Simulation summary

With r²SCAN, we obtain for Fe6P2H in Fm-3m a bulk modulus of 155 GPa. With r2SCAN+rVV10 with HSE06 band edges, we obtain for the GaAs (111)B (F$\bar{4}$3m)/BaMg$_2$Sb$_2$ (0001) (P$\bar{3}$m1) heterojunction a valence offset (film less substrate) of 0.526 eV and a conduction offset (film less substrate) of 0.666 eV. With r²SCAN, we obtain for FeMn$_2$B$_2$ in Cmmm a magnetic moment of 1.30 μB/atom. With r²SCAN, we obtain for the (01$\bar{1}$2) surface plane of V$_4$N in P3$_1$21 a surface energy of 2.48 J/m2. Calculations on an Er$_2$O$_2$Se (0001) (P$\bar{3}$m1)/CaWO$_4$ (112) (I4$_1$/a) junction with r2SCAN+rVV10 yield a work of separation of 1.63 J/m², a shortest distance across of 2.01 Å and an interface dipole of -1.06 eV. Calculations on AlHf$_2$N MAX phase in P6$_3$/mmc with r²SCAN yield a bulk modulus of 166 GPa. Calculations on NiTe$_2$ (0001) (P$\bar{3}$m1)/MoO$_3$ (100) (Pnma) with r2SCAN+rVV10 with HSE06 band edges (remark: this method failed a lab check: a barrier's change between two metals on one substrate) yield an electron barrier of 0.289 eV and a hole barrier of 2.91 eV. Calculations on Si0.1875Ge0.8125/Si0.875Sn0.125 on Si(001) with HSE06 with spin–orbit coupling yield an electron barrier from the first layer into the second of -0.330 eV, a hole barrier from the first layer into the second of 0.359 eV, a theoretical first layer's gap of 0.571 eV and a theoretical second layer's gap of 0.600 eV. Experiment gives Ni on SiO2 (amorphous) a Schottky barrier for electrons of 3.7 eV (film, thermal oxide on (100) Si, internal photoemission). Calculations on the SiO$_2$ (0001) (quartz structure)/Ni (001) interface with r2SCAN+rVV10 with HSE06 band edges yield an electron barrier of 2.50 eV. With r2SCAN+rVV10, we obtain for a La$_2$BiO$_2$ (101) (I4/mmm)/GaP (110) (F$\bar{4}$3m) junction, coincidence cell 2 (remark: this method failed a lab check: work of separation) a work of separation of 1.05 J/m². With r2SCAN+rVV10, we obtain for an Au (111) (Fm$\bar{3}$m)/MgO (100) (Fm$\bar{3}$m) junction, coincidence cell 2 (remark: this method failed a lab check: work of separation) a work of separation of 0.746 J/m². Calculations on an Ag (111) (Fm$\bar{3}$m)/TiRu (111) (Pm$\bar{3}$m) junction with r2SCAN+rVV10 yield a work of separation of 2.85 J/m², a shortest distance across of 2.58 Å and a contact potential of 0.222 eV. With r2SCAN+rVV10, we obtain for Fm-3m TaN(100) on Fm-3m SrO(100) a shortest distance across of 2.32 Å and an interface dipole of 1.89 eV. With r2SCAN+rVV10, we obtain for a TaC (100) (Fm$\bar{3}$m)/CuAl$_2$ (101) (I4/mcm) junction a work of separation of 1.80 J/m², a shortest distance across of 2.04 Å and a contact potential of -0.975 eV. Calculations on a Pt (111) (Fm$\bar{3}$m)/ZnS (111)B (F$\bar{4}$3m) junction, coincidence cell 4 with r2SCAN+rVV10 (remark: this method failed a lab check: work of separation) yield a work of separation of 1.62 J/m². Calculations on ZnRu$_2$Ta in Fm$\bar{3}$m with r²SCAN yield a formation energy of -0.40 eV/atom. Experimentally, Ru on CdS has a Schottky barrier for electrons of 0.75 eV (in hydrogen). Calculations on a Ru/CdS (0001) stack with r2SCAN with HSE06 band edges (remark: this method failed a lab check: a barrier's change between two contacts on one III–V crystal; this method failed a lab check: a barrier's change between two nitrides or other such compounds on Si or Ge) yield an electron barrier of -0.362 eV and a hole barrier of 2.53 eV. With HSE06 with spin–orbit coupling, we obtain for the junction between ZnTe and Hg$_{0.0625}$Cd$_{0.9375}$S$_{0.25}$Se$_{0.75}$ on a (001) ZnTe substrate an electron barrier from the first layer into the second of -1.41 eV, a hole barrier from the first layer into the second of 0.799 eV, a theoretical first layer's gap of 1.99 eV and a theoretical second layer's gap of 1.37 eV. With r2SCAN+rVV10 with HSE06 band edges, we obtain for the KCl (100) (Fm$\bar{3}$m)/LiH (100) (Fm$\bar{3}$m) heterojunction a valence offset (film less substrate) of -2.46 eV and a conduction offset (film less substrate) of 0.166 eV. Calculations on the ZnSe (110) (F$\bar{4}$3m)/ZnAl$_2$S$_4$ (110) (Fd$\bar{3}$m) heterojunction with r2SCAN+rVV10 with HSE06 band edges yield a valence offset (film less substrate) of 0.898 eV and a conduction offset (film less substrate) of -0.173 eV. Calculations on an AlF$_3$ (10$\bar{1}$1) (R$\bar{3}$c)/SiO$_2$ (101) (I$\bar{4}$2d) junction, coincidence cell 3 with r2SCAN+rVV10 yield a shortest distance across of 1.64 Å. With r2SCAN+rVV10, we obtain for a LaMg$_3$ (111) (Fm$\bar{3}$m)/BN (0001) (P6$_3$/mmc) junction a shortest distance across of 2.95 Å and an interface dipole of 0.493 eV. Calculations on a BaSe (100) (Fm$\bar{3}$m)/Zn$_3$Mo$_2$O$_9$ (001) (P2$_1$/m) junction with r2SCAN+rVV10 yield a work of separation of 0.703 J/m², a shortest distance across of 2.39 Å and an interface dipole of -1.07 eV. Calculations on P63mc AlN(10-10) on R-3m LaCuO2(01-12) with r2SCAN+rVV10 with HSE06 band edges yield a valence offset (film less substrate) of -0.360 eV and a conduction offset (film less substrate) of 1.47 eV. With r2SCAN+rVV10, we obtain for P-3m1 SnS2(0001) on C2/m ZnV2O6(201) a work of separation of 0.220 J/m², a shortest distance across of 2.95 Å and an interface dipole of -0.0705 eV. Calculations on Fm-3m KCl(100) on P42/mnm CoF2(110) with r2SCAN+rVV10 with HSE06 band edges yield a valence offset (film less substrate) of 0.196 eV and a conduction offset (film less substrate) of 1.82 eV. With r2SCAN+rVV10 with HSE06 band edges, we obtain for the CaS (100) (Fm$\bar{3}$m)/LiF (100) (Fm$\bar{3}$m) heterojunction a valence offset (film less substrate) of 5.07 eV and a conduction offset (film less substrate) of -3.38 eV. With r2SCAN+rVV10, we obtain for Pnma Ni2Si(100) on R-3m BaSiF6(10-10) a shortest distance across of 2.12 Å and an interface dipole of 0.983 eV. With r2SCAN+rVV10, we obtain for a MgI$_2$ (0001) (P$\bar{3}$m1)/K$_3$P (0001) (P6$_3$/mmc) junction a work of separation of 0.173 J/m², a shortest distance across of 3.52 Å and an interface dipole of 0.611 eV. With r2SCAN+rVV10 with HSE06 band edges, we obtain for Fd-3m Lu2Sn2O7(110) on Pca21 HfO2(110) a valence offset (film less substrate) of -0.459 eV and a conduction offset (film less substrate) of -2.05 eV. Calculations on the junction between PbTiO$_3$ and CaSnO$_3$ on a (001) NaNbO$_3$ substrate with a dielectric-dependent hybrid with spin–orbit coupling yield a hole barrier from the first layer into the second of 1.97 eV, a theoretical first layer's gap of 2.35 eV and a theoretical second layer's gap of 5.27 eV. With r2SCAN+rVV10, we obtain for a NbSi$_2$ (10$\bar{1}$0) (P6$_2$22)/Ge (110) (Fd$\bar{3}$m) junction, coincidence cell 2 (remark: this method failed a lab check: work of separation) a work of separation of 2.33 J/m².